Crystal, Case, Theory, Remark, Result
the aqueous cleavage of the Zr-O bond of ZrF3-OSi(OH)3 (a cluster model of a silicate of Zr) by HF2⁻, "3 further explicit waters, etchant at 1 mol/L, a path on which the metal first binds the new group", LC-ωPBE-D3(BJ)/SMD//B3LYP-D4, "this method missed its lab check; includes the metal's uptake of water; the metal may hold too few waters; forms with a further bridge, which can be much lower, were left out", Gibbs free energy change at 25 °C on going from the separated reactants to transition state 4 (breaking of the Zr-O bond) -78.8 kJ mol⁻¹; Gibbs free energy change from the separated reactants to the product complex at 25 °C -118.2 kJ mol⁻¹
H3O⁺-assisted cleavage of the Si–N bond of Si(NH2)2F-N(SiH3)2 (a Si3N4 model cluster) by H3PO4 in water, "3 further explicit waters, etchant at 1 mol/L, its parts already together, associative path", r²SCAN-D4/SMD//B3LYP-D4, "this method missed its lab check; in ωB97M-V/SMD it lies below a neighboring minimum, so is no barrier from that side", Gibbs free energy change at 25 °C from the separated reactants to transition state 4 (H-transfer step) -88.0 kJ mol⁻¹
aqueous reaction of HF with SiF3–NHSiH3 (a molecular model of silicon nitride) to cleave the Si–N linkage, "2 further explicit waters, etchant at 1 mol/L, associative path", DLPNO-CCSD(T)/CBS//B3LYP-D4 plus ωB97M-V/SMD solvation, "this method missed its lab check; no saddle was found, so a constrained structure stands in for it", Gibbs free energy change at 25 °C on going from the separated reactants to transition state 4 (breaking of the Si-N bond) 2.0 kJ mol⁻¹
Si-Si bond cleavage in SiH(NH2)2-SiH3 by HF in aqueous solution (Si-rich SiN_x cluster model), "3 further explicit waters, etchant at 1 mol/L, associative path", ωB97M-V/SMD//B3LYP-D4, this method missed its lab check, "Gibbs energy of the fourth transition state relative to the separated reactants (Si-Si breaks, 25 °C) -21.1 kJ/mol; Gibbs energy of I4 with respect to the separated reactants at 25 °C, broken-bond species with a new group on the centre -49.6 kJ mol⁻¹; ΔG‡ of TS5 measured from the separated reactants (H-transfer step, 25 °C) -43.7 kJ mol⁻¹; Gibbs free energy change from the separated reactants to the product complex at 25 °C -181.7 kJ mol⁻¹"
F⁻-induced Ge–O bond scission in the GeO model cluster Ge(OH)-OGeOH in water, "3 further explicit waters, etchant at 1 mol/L, associative path", PBE0-D3(BJ)/SMD//B3LYP-D4, this method missed its lab check, "Gibbs energy of the fourth transition state relative to the separated reactants (Ge-F forms and Ge-O breaks, 25 °C) 41.6 kJ/mol; Gibbs free energy change from the separated reactants to the product complex at 25 °C -20.0 kJ mol⁻¹"
H3O⁺-assisted cleavage of the Si–N bond of Si(NH2)F2-NHSiH3 (a Si3N4 model cluster) by H3PO4 in water, "3 further explicit waters, etchant at 1 mol/L, its parts already together, associative path", ωB97M-V/C-PCM//B3LYP-D4, "this method missed its lab check; in ωB97M-V/SMD it lies below a neighboring minimum, so is no barrier from that side", Gibbs free energy change at 25 °C from the separated reactants to transition state 4 (H-transfer step) -67.9 kJ mol⁻¹
the aqueous cleavage of the Si-N bond of Si(CH3)(NH2)2-NHSiH3 (a cluster model of SiCN) by HF with HCl, "3 further explicit waters, etchant at 1 mol/L, its parts already together, associative path", ωB97M-V/C-PCM//B3LYP-D4, "this method missed its lab check; no saddle was found, so a constrained structure stands in for it", Gibbs free energy change at 25 °C on going from the separated reactants to transition state 4 (breaking of the Si-N bond) -74.0 kJ mol⁻¹
Si–O bond cleavage in Si(OH)F2-OSi(OH)3 (SiO2 cluster model) by HO2⁻ in aqueous solution with the anion's O–O bond left intact, "3 further explicit waters, etchant at 1 mol/L, associative path", ωB97M-V/C-PCM//B3LYP-D4, "this method missed its lab check; in ωB97M-V/SMD it lies below a neighboring minimum, so is no barrier from that side", Gibbs free energy change at 25 °C on going from the separated reactants to transition state 4 (breaking of the Si-O bond) -9.5 kJ mol⁻¹
the aqueous cleavage of the Hf-O bond of HfF3-OSi(OH)3 (a cluster model of a silicate of Hf) by H3PO4, "3 further explicit waters, etchant at 1 mol/L, a path on which the metal first binds the new group", r²SCAN-D4/SMD//B3LYP-D4, "this method missed its lab check; includes the metal's uptake of water; the metal may hold too few waters; forms with a further bridge, which can be much lower, were left out", Gibbs free energy change at 25 °C on going from the separated reactants to transition state 4 (breaking of the Hf-O bond) -62.8 kJ mol⁻¹
Si-O bond breaking by OH⁻(aq) in SiO2 modeled as a SiF3-OSi(OH)3 cluster, "4 further explicit waters, etchant at 1 mol/L, associative path", LC-ωPBE-D3(BJ)/SMD//B3LYP-D4, this method missed its lab check, "relative Gibbs energy of transition state 4 with respect to the separated reactants, Si-O bond breaking and 2 H transfers, at 25 °C -24.3 kJ mol⁻¹; Gibbs free energy change from the separated reactants to the product complex at 25 °C -74.9 kJ mol⁻¹"
Si–C bond-breaking reaction of SiF3-CH2SiH3 (a cluster modeling SiC or SiCO) with NH2O⁻ in water, "3 further explicit waters, etchant at 1 mol/L, associative path", PBE0-D3(BJ)/SMD//B3LYP-D4, this method missed its lab check, "Gibbs free energy change at 25 °C from the separated reactants to transition state 4 (H-transfer step) 75.9 kJ mol⁻¹; Gibbs free energy of the fourth intermediate (adduct) relative to the separated reactants at 25 °C -16.2 kJ mol⁻¹; Gibbs energy of the fifth transition state relative to the separated reactants (Si-C breaks and H transfer, 25 °C) 45.6 kJ/mol; Gibbs free energy change from the separated reactants to the product complex at 25 °C -124.1 kJ mol⁻¹"
the aqueous cleavage of the Si-Si bond of Si(OSiH3)2(SiH3)-SiH3 (a cluster model of silicon under its native oxide) by F⁻, "3 further explicit waters, etchant at 1 mol/L, associative path", LC-ωPBE-D3(BJ)/SMD//B3LYP-D4, "this method missed its lab check; in ωB97M-V/SMD it lies below a neighboring minimum, so is no barrier from that side", Gibbs free energy change at 25 °C from the separated reactants to transition state 4 (H-transfer step) 72.6 kJ mol⁻¹
Ti–O bond cleavage in Ti(OH)2F-OTi(OH)3 (a cluster model of TiO2) by H2O2 in aqueous solution with the reagent's O–O bond left intact, "3 further explicit waters, etchant at 1 mol/L, a path on which the metal first binds the new group", ωB97M-V/C-PCM//B3LYP-D4, "this method missed its lab check; includes the metal's uptake of water; the metal may hold too few waters; forms with a further bridge, which can be much lower, were left out", Gibbs free energy change at 25 °C on going from the separated reactants to transition state 4 (breaking of the Ti-O bond) -14.8 kJ mol⁻¹; Gibbs free energy change from the separated reactants to the product complex at 25 °C -27.8 kJ mol⁻¹
aqueous reaction of HF with SiF3–N(SiH3)2 (a molecular model of silicon nitride) to cleave the Si–N linkage, "1 further explicit water, etchant at 1 mol/L, associative path", ωB97M-V/SMD//B3LYP-D4, "this method missed its lab check; no saddle was found, so a constrained structure stands in for it", Gibbs free energy change at 25 °C on going from the separated reactants to transition state 4 (breaking of the Si-N bond) -0.2 kJ mol⁻¹
"HF etching step in water breaking the Si-O bond of SiF-O at a corner of the otherwise H-capped prism Si6O9, on the edge between its two triangles, a cluster model of SiO2", "3 further explicit waters, etchant at 1 mol/L, associative path", LC-ωPBE-D3(BJ)/SMD//B3LYP-D4, this method missed its lab check, Gibbs free energy change at 25 °C on going from the separated reactants to transition state 4 (breaking of the Si-O bond) 46.9 kJ mol⁻¹; Gibbs free energy change from the separated reactants to the product complex at 25 °C 29.9 kJ mol⁻¹
the aqueous cleavage of the Si-N bond of Si(NH2)2(OH)-N(SiH3)2 (a cluster model of silicon nitride) by H2F3⁻, "3 further explicit waters, etchant at 1 mol/L, associative path", ωB97M-V/C-PCM//B3LYP-D4, "this method missed its lab check; in ωB97M-V/SMD it lies below a neighboring minimum, so is no barrier from that side", "Gibbs free energy change at 25 °C from the separated reactants to transition state 4 (H-transfer step) 3.6 kJ mol⁻¹; ΔG‡ of TS5 measured from the separated reactants (H-transfer step, 25 °C) 13.1 kJ mol⁻¹"